Simulation summary

compound; space group; system; method; remark; result; observed
monoclinic HfO2; P21/c; Au on Hf's site, net spin 1 μB at charge +2 and 0 μB at charge +1; DFT-HSE06; the host itself traps this carrier about as well; "trap level Et − Ev (+1/+2) 0.26 eV; trap depth Ec − Et (+1/+2) 5.46 eV"; -
h-BN; -; zirconium substitutional on boron (ZrB); r2SCAN+rVV10 with HSE06 band edges; "less sure for a partly filled d or f shell; the host's gap may be too narrow; this method missed its lab check"; "trap level Et − Ev (0/+1) 3.67 eV; trap depth Ec − Et (0/+1) 1.85 eV; trap level Et − Ev (−1/0) 4.49 eV; trap depth Ec − Et (−1/0) 1.02 eV"; -
MgO; -; palladium interstitial (Pd(i)); DFT-HSE06; "a lower state may be missing; less sure for a partly filled d or f shell; the host's gap may be too narrow; this method missed its lab check"; "trap level Et − Ev (+1/+2) 2.04 eV; trap depth Ec − Et (+1/+2) 4.50 eV; trap level Et − Ev (0/+1) 3.03 eV; trap depth Ec − Et (0/+1) 3.51 eV"; -
cubic Dy2O3; -; phosphorus interstitial (P(i)); DD-RSH-CAM; "a lower state may be missing; an unsure finite-size correction; the host's gap may be too wide; this method missed its lab check; 4f levels left out"; "trap level Et − Ev (+3/+5) 3.20 eV; trap depth Ec − Et (+3/+5) 3.53 eV"; -
alpha-quartz SiO2; P3221; carbon-vacancy pair (CSi–VO), ground-state configuration in each charge state; DFT-HSE06; not checked against measurements; trap level Et − Ev (−2/−1) 7.42 eV; -
anatase TiO2; I41/amd; interstitial K; DD-RSH-CAM; "a lower state may be missing; this method missed its lab check"; "trap level Et − Ev (0/+1) 4.21 eV; trap depth Ec − Et (0/+1) 0.45 eV"; -
an extra Ru atom in amorphous SiBCN with 8% H; -; mean over cells' lowest sites; r2SCAN+rVV10 on r2SCAN geometries; "not checked against measurements; the glass is a bond-switching model; the guest binds to a flaw of the glass in some cells; charge or spin leaves the guest in some cells; inside a band"; "trap level Et − Ev (+3/+4) -1.14 eV; trap level Et − Ev (+2/+3) -0.14 eV"; -
diamond-cubic Ge; Fd-3m; Se on Ge's site, net spin 1 μB at charge +1 and 0 μB at charge 0; DFT-HSE06; -; "trap level Et − Ev (0/+1) 0.58 eV; trap depth Ec − Et (0/+1) 0.21 eV"; Ge (Fd-3m): defect level below the conduction band 0.28 eV (for Se, 300 K, donor)
wurtzite AlN; P63mc; interstitial Ni; G₀W₀@r2SCAN + r2SCAN relaxation energies; "a lower state may be missing; less sure for a partly filled d or f shell; a charge may not be stable; the host's gap may be too narrow; not converged with the cell's size; not checked against measurements"; trap level Et − Ev (−2/0) 5.91 eV; -
beta-Si3N4; -; vacancy-vacancy pair (VN–VSi), on N bonded to 3 Si at 1.73 Å on average, magnetization 1 μB per cell at charge 0 and 0 μB per cell at charge -1, not the lowest-energy form at charge -1; DFT-HSE06; -; "trap level Et − Ev (−1/0) 1.67 eV; trap depth Ec − Et (−1/0) 4.10 eV"; -
a vacancy of Mo beside an adatom of H in free-standing monolayer 2H-MoTe2; -; -; DFT-HSE06; such values missed their lab check; "trap level Et − Ev (+1/+2) -0.39 eV; trap depth Ec − Et (+1/+2) 1.96 eV; position of the +2/+1 defect transition level relative to E_vac -5.60 eV"; -
wurtzite CdS; P63mc; interstitial Ru; r2SCAN+rVV10 with HSE06 band edges; "a lower state may be missing; less sure for a partly filled d or f shell; a charge may not be stable; an unsure finite-size correction"; "trap level Et − Ev (+2/+3) 0.00 eV; trap depth Ec − Et (+2/+3) 2.23 eV"; -
wurtzite ZnO; P63mc; interstitial Mo; DFT-HSE06; "a lower state may be missing; the guest may have taken a host atom's site; less sure for a partly filled d or f shell; a charge may not be stable; an unsure finite-size correction; the host's gap may be too narrow; this method missed its lab check"; "trap level Et − Ev (+5/+6) 0.27 eV; trap depth Ec − Et (+5/+6) 2.28 eV"; -
in-layer Sn interstitial defect in free-standing ML 1T-SnS2; -; -; dielectric-dependent range-separated hybrid r2SCAN; "the same atoms are lower as another defect; such values missed their lab check"; "trap level Et − Ev (+1/+2) 1.81 eV; trap depth Ec − Et (+1/+2) 1.77 eV; position of the +2/+1 defect transition level relative to E_vac -6.21 eV; trap level Et − Ev (0/+1) 2.19 eV; trap depth Ec − Et (0/+1) 1.39 eV; position of the +1/0 defect transition level relative to E_vac -5.83 eV"; -
cubic Y2O3; Ia-3; gold substitutional on yttrium (AuY), substitutional on Wyckoff letter d (multiplicity 24), surrounded by 6 oxygen atoms averaging 2.28 Å away; DD-RSH-CAM; "spin-orbit coupling matters here, and is left out; less sure for a partly filled d or f shell; the host's gap may be too wide"; "trap level Et − Ev (0/+1) 2.20 eV; trap depth Ec − Et (0/+1) 4.88 eV; trap level Et − Ev (−2/0) 3.67 eV; trap depth Ec − Et (−2/0) 3.41 eV"; -
substitutional defect O_Cl in an unsupported BiOCl sheet one monolayer thick; -; -; r2SCAN+rVV10 + SOC; "the same atoms are lower as another defect; such values missed their lab check"; "trap level Et − Ev (+1/+2) 0.17 eV; trap depth Ec − Et (+1/+2) 2.68 eV; position of the +2/+1 defect transition level relative to E_vac -7.57 eV; trap level Et − Ev (0/+1) 0.29 eV; trap depth Ec − Et (0/+1) 2.56 eV; position of the +1/0 defect transition level relative to E_vac -7.45 eV"; -
TiZrPb2O6; R3m; molybdenum substitutional on titanium (MoTi); G₀W₀@r2SCAN + r2SCAN relaxation energies; "less sure for a partly filled d or f shell; the host's gap is unsure; not converged with the cell's size; not checked against measurements"; trap level Et − Ev (+1/+2) 2.50 eV; -
Al7BN8; Cm; hydrogen interstitial (H(i)), atomically ordered alloy; DFT-HSE06; "a lower state may be missing; the host's gap may be too narrow"; "trap level Et − Ev (−1/+1) 3.47 eV; trap depth Ec − Et (−1/+1) 1.59 eV"; -
diamond (C); -; platinum interstitial (Pt(i)); DFT-HSE06; "a lower state may be missing; spin-orbit coupling matters here, and is left out; less sure for a partly filled d or f shell; the host's gap may be too narrow; not converged with the cell's size; this method missed its lab check"; "trap level Et − Ev (+1/+2) 0.52 eV; trap depth Ec − Et (+1/+2) 4.77 eV; trap level Et − Ev (0/+1) 1.88 eV; trap depth Ec − Et (0/+1) 3.42 eV; trap level Et − Ev (−1/0) 2.93 eV; trap depth Ec − Et (−1/0) 2.36 eV"; -
A-type La2O3; -; molybdenum substitutional on lanthanum (MoLa); DD-RSH-CAM; "less sure for a partly filled d or f shell; r2SCAN misplaces the host's 4f levels; the host's gap may be too wide"; "trap level Et − Ev (+2/+3) 2.86 eV; trap depth Ec − Et (+2/+3) 3.43 eV; trap level Et − Ev (+1/+2) 3.81 eV; trap depth Ec − Et (+1/+2) 2.47 eV; trap level Et − Ev (−1/+1) 4.30 eV; trap depth Ec − Et (−1/+1) 1.98 eV"; -
argutite (GeO2); -; aluminum substitutional on germanium (AlGe); r2SCAN with HSE06 band edges + a polaron self-interaction correction; "the host's gap may be too narrow; this method missed its lab check"; "trap level Et − Ev (−1/0) 0.68 eV; trap depth Ec − Et (−1/0) 3.07 eV"; -
chlorine substituting for sulfur in a free-standing black-phosphorus-like puckered SnS monolayer; -; -; DFT-HSE06; such values missed their lab check; "trap level Et − Ev (−1/+1) 1.83 eV; trap depth Ec − Et (−1/+1) 0.40 eV; position of the +1/-1 defect transition level relative to E_vac -3.38 eV"; -
CaF2; Fm-3m; phosphorus substitutional on fluorine (PF); DFT-HSE06; "an unsure finite-size correction; the carriers may be the host's own; a charge may not be stable; the host's gap may be too narrow"; "trap level Et − Ev (+4/+6) 1.90 eV; trap depth Ec − Et (+4/+6) 7.54 eV"; -
zinc-blende GaSb; F-43m; interstitial Si; r2SCAN+rVV10 with HSE06 band edges; "an unsure finite-size correction; a lower state may be missing; spin-orbit coupling matters here, and is left out; a charge may not be stable"; "trap level Et − Ev (+1/+2) 0.55 eV; trap depth Ec − Et (+1/+2) 0.33 eV; trap level Et − Ev (0/+1) 0.63 eV; trap depth Ec − Et (0/+1) 0.25 eV; trap level Et − Ev (−1/0) 0.87 eV; trap depth Ec − Et (−1/0) 0.01 eV"; -
Pd on Mo's site in free-standing monolayer 2H-MoS2; -; -; dielectric-dependent range-separated hybrid r2SCAN; such values missed their lab check; "trap level Et − Ev (+1/+2) -0.16 eV; trap depth Ec − Et (+1/+2) 2.92 eV; position of the +2/+1 defect transition level relative to E_vac -6.82 eV; trap level Et − Ev (0/+1) 0.81 eV; trap depth Ec − Et (0/+1) 1.94 eV; position of the +1/0 defect transition level relative to E_vac -5.85 eV"; -
B-Ta2O5; C2/c; gold interstitial (Au(i)); G₀W₀@r2SCAN + r2SCAN relaxation energies; "a lower state may be missing; spin-orbit coupling matters here, and is left out; less sure for a partly filled d or f shell; an unsure finite-size correction; the host's gap is unsure; not converged with the cell's size; not checked against measurements"; trap level Et − Ev (+3/+5) 1.00 eV; -
an extra La atom in hydrogenated amorphous silicon carbide (SiC:H) with 42% H; -; mean over cells' lowest sites; DFT-r2SCAN; "not checked against measurements; the glass is a bond-switching model"; trap level Et − Ev (+1/+3) 0.13 eV; -
diamond cubic Si; Fd-3m; Al on Si's site next to Au on Si's site, net spin 1 μB at charge +1 and 2 μB at charge 0; DFT-r2SCAN; "the spin is unsure; depends on the cell's size; this method missed its lab check"; "trap level Et − Ev (0/+1) 0.06 eV; trap depth Ec − Et (0/+1) 0.71 eV"; -
an extra Na atom in organosilicate glass (SiCOH) with one methyl group to three Si; -; mean over cells' lowest sites; PBEsol on r2SCAN geometries; "not checked against measurements; the glass is a bond-switching model"; trap level Et − Ev (0/+1) 4.99 eV; -
Nb_Zr defect in a free-standing 1T-ZrSe2 monolayer; -; -; r2SCAN+rVV10 + SOC; "depends on the cell's size; such values missed their lab check"; "trap level Et − Ev (−2/−1) 0.95 eV; trap depth Ec − Et (−2/−1) -0.26 eV; position of the -1/-2 defect transition level relative to E_vac -4.88 eV"; -
rhombohedral BaTiO3; R3m; La on Ti's site; r2SCAN with HSE06 band edges + a polaron self-interaction correction; "less sure for a partly filled d or f shell; the host's gap is unsure; this method missed its lab check"; "trap level Et − Ev (−1/0) 0.55 eV; trap depth Ec − Et (−1/0) 3.41 eV"; -
ZrO2; Pca21; phosphorus substitutional on zirconium (PZr); DFT-HSE06; "the host's gap may be too narrow; this method missed its lab check"; "trap level Et − Ev (−1/+1) 3.49 eV; trap depth Ec − Et (−1/+1) 2.04 eV"; -